At the PBE level, neutral Ge on the Sn site (Ge_Sn) in SnSi2CGe2 (Imm2) (30-atom cell) shows a density of states within about 0.4 eV of the Fermi level of 0.217 states/eV per atom.